Simulation summary

At the r2SCAN meta-GGA level, TaO(PO$_4$) (tantalum oxide phosphate) (Pnma) shows a mean electron mass of 1.00 m_e.